Calculated properties

Al2Pd9Te in P4/mmm, No. 123 by r2SCAN => atomic volume 15 Å³ per atom
Gd3Au7Sn3 in P63/m by r2SCAN => (ρλ)_max (worst transport axis) 26.5 ×10⁻¹⁶ Ω m²
CoTaO4 in C2/m by r2SCAN+U => magnitude of CQ(Ta) 627 MHz, highest-frequency Ta NQR line 126 MHz
Ta2FeZn2O8 in C2/c, No. 15 by r2SCAN+U => 2p-projected electron count per O site in the occupied bands 5.1, VBM-referenced center of mass of the occupied O 2p partial DOS -4.30 eV
C19H14FeNO3Re in P-1, No. 2 by r2SCAN+rVV10 => 2p-projected electron count per N site in the occupied bands 3.4, VBM-referenced center of mass of the occupied N 2p partial DOS -4.39 eV, 1s-projected electron count per H site in the occupied bands 0.7, VBM-referenced center of mass of the occupied H 1s partial DOS -7.14 eV, 5d-projected electron count per Re site in the occupied bands 5.7, VBM-referenced center of mass of the occupied Re 5d partial DOS -3.44 eV
Rb2LiAlBi2 in Ibam by HSE06 => calculated Eg 1.1 eV
Sn6V6Zr in P6/mmm, No. 191 by r2SCAN => CIELAB lightness L* 76, a* value 0.00, CIELAB yellow-blue coordinate b* 4, CIE 1976 a,b chroma 4
YLa6Ca in P4/mmm, No. 123 by r2SCAN => calculated Eg 0.0 eV